Computed values

At the r2SCAN level, WIr2Ga (P4/mmm, #123) (on the lattice of TaIr2Ga) shows a resistivity times mean free path, ρλ (in the basal plane) of 13.71 10⁻¹⁶ Ω m² and a resistivity times mean free path, ρλ (along c) of 14.50 10⁻¹⁶ Ω m². According to r2SCAN, NbIrCo2 (P4/mmm, #123) has a resistivity times mean free path, ρλ (in the basal plane) of 11.76 10⁻¹⁶ Ω m² and a resistivity times mean free path, ρλ (along c) of 9.642 10⁻¹⁶ Ω m².